{"formula": "AlIn6P5As2", "sg": "#160", "xc": "HSE06", "calculated bandgap energy [eV]": 1.2}
{"formula": "Mg2ScNi3", "sg": "P4/mmm", "xc": "HSE12", "calculated bandgap energy [eV]": 0.0}